First-principles data

InSbTe$_{4}$ (space group C2/m) by HSE06+D3 => calculated E$_{g}$ 0.00 eV